Simulation summary

Q: What does r2SCAN+rVV10 give for a film of cubic Mo(100) on cubic PdAs$_{2}$(100)?
A: The work of separation is 3.74 J/m^2, the shortest interatomic distance across the interface is 2.50 Å and the contact potential difference Φ(Mo) − Φ(PdAs$_{2}$) is -0.97 eV.

Q: What does r2SCAN+rVV10 give for a film of rhombohedral PtTe(0001) on monoclinic Ni$_{3}$Sn$_{4}$(20$\bar{1}$)?
A: The work of separation is 1.10 J/m^2, the shortest interatomic distance across the interface is 2.54 Å and the contact potential difference Φ(PtTe) − Φ(Ni$_{3}$Sn$_{4}$) is 0.38 eV.

Q: What does r2SCAN+rVV10 give for a film of hexagonal MoTe$_{2}$(0001) on InSe(0001) (P6$_{3}$/mmc)?
A: The work of separation is 0.25 J/m^2, the shortest interatomic distance across the interface is 3.75 Å and the interfacial dipole is -0.08 eV.

Q: What does r2SCAN+rVV10 give for a film of InSe(0001) (P6$_{3}$/mmc) on rhombohedral NaTmS$_{2}$(0001)?
A: The work of separation is 0.30 J/m^2, the shortest interatomic distance across the interface is 3.18 Å and the interfacial dipole is 0.85 eV.

Task: estimate the r2SCAN+rVV10 result for a film of hexagonal Pd$_{2}$Si(11$\bar{2}$1) on tetragonal CuAl$_{2}$(211).
Answer: work of separation 2.76 J/m^2, shortest interatomic distance across the interface 2.35 Å and contact potential difference Φ(Pd$_{2}$Si) − Φ(CuAl$_{2}$) 0.82 eV

Task: estimate the r2SCAN+rVV10 result for a film of rhombohedral MgB$_{9}$N(0001) on cubic Ge(100).
Answer: work of separation 1.94 J/m^2, shortest interatomic distance across the interface 2.01 Å and interfacial dipole -0.15 eV

Task: estimate the r2SCAN+rVV10 result for Pb(111) bonded to AlN(11$\bar{2}$0) (wurtzite structure) (remark: this method failed its lab check).
Answer: work of separation 0.65 J/m^2, work of adhesion (limited to the metal's work of cohesion) 0.65 J/m^2 and wetting angle 66 °

Q: What does r2SCAN+rVV10 give for Ni(111) bonded to LaScO$_{3}$(001) (orthorhombic perovskite structure) (remark: this method failed a lab check: a work of adhesion's change between two substrates)?
A: The work of separation is 1.65 J/m^2, the work of adhesion (limited to the metal's work of cohesion) is 1.65 J/m^2 and the wetting angle is 109 °.

Task: estimate the r2SCAN+rVV10 result for a film of cubic Ag(111) on tetragonal Ba$_{3}$SiO$_{5}$(112) (remark: this method failed a lab check: work of separation).
Answer: work of separation 0.43 J/m^2

Task: estimate the r2SCAN+rVV10 result for a film of cubic RuTe$_{2}$(100) on SiC(110) (F$\bar{4}$3m).
Answer: work of separation 1.43 J/m^2, shortest interatomic distance across the interface 2.13 Å and interfacial dipole -0.51 eV

Task: estimate the r2SCAN+rVV10 result for Ba(110) on MoSi-ended Mo3Si(001) (A15 structure).
Answer: work of separation 2.08 J/m^2, work of adhesion (limited to the metal's work of cohesion) 0.80 J/m^2, wetting angle 0 ° and equilibrium interface separation d$_{eq}$ 2.70 Å

Task: estimate the r2SCAN+rVV10 result for a film of hexagonal ZnO(11$\bar{2}$0) on tetragonal TmOI(001).
Answer: work of separation 0.47 J/m^2, shortest interatomic distance across the interface 3.01 Å and interfacial dipole 0.98 eV